Simulation summary

Task: estimate the PET-OMat-S (machine-learned potential) result for AlMn2Si [P4/mmm] (remark: without LO-TO splitting).
Answer: highest zone-center phonon frequency 347 cm⁻¹